Calculated properties

With DFT (PBEsol), we obtain for Al6As3Sb2Bi (C2/m) an electronic density of states near the Fermi level (within about 0.4 eV) of 0.386 states/eV per atom.
With DFT (r2SCAN), we obtain for rhombohedral ordered NbSi2.5Ge1.5C2 (R3m, rhombohedral) (at 1 GPa) an electronic density of states near the Fermi level (within about 0.4 eV) of 0.390 states/eV per atom.
With DFT (r2SCAN), we obtain for rhombohedral Ba6Re2N6O (R-3, rhombohedral) (-1.6% biaxial strain in the (0001) plane) an electronic density of states near the Fermi level (within about 0.4 eV) of 0.467 states/eV per atom, a spin polarization near the Fermi level of -10.05 % and a maximum spin magnetic moment on a single atom of 0.039 μ_B.
With hybrid DFT (HSE06), we obtain for hexagonal Ta2RuAl3 (P63/mmc, hexagonal) an electronic density of states near the Fermi level (within about 0.4 eV) of 0.468 states/eV per atom.
With hybrid DFT (HSE06), we obtain for monoclinic ordered PtCoSi0.75Ge0.25 (Pm, monoclinic) an electronic density of states near the Fermi level (within about 0.4 eV) of 0.222 states/eV per atom, a spin polarization near the Fermi level of 5.82 % and a maximum spin magnetic moment on a single atom of 1.658 μ_B.
With HISS, we obtain for trigonal Fe7InAl4 (P-3m1, trigonal) an electronic density of states near the Fermi level (within about 0.4 eV) of 0.243 states/eV per atom, a spin polarization near the Fermi level of -28.93 % and a maximum spin magnetic moment on a single atom of 3.018 μ_B.
With AM05, we obtain for trigonal ZrMoSi2C4 (P3m1, trigonal) (P3m1 order with 20% unlike pairs) (remark: doubtful: the average over energy may be far from the value at the Fermi level itself, and can even change the other way) an electronic density of states near the Fermi level (within about 0.4 eV) of 0.357 states/eV per atom.
With DFT (r2SCAN), we obtain for cubic Co8Fe4AlSi3 (Pm-3m, cubic) (-3% biaxial strain in the (001) plane) an electronic density of states near the Fermi level (within about 0.4 eV) of 0.321 states/eV per atom, a spin polarization near the Fermi level of -6.41 % and a maximum spin magnetic moment on a single atom of 3.038 μ_B.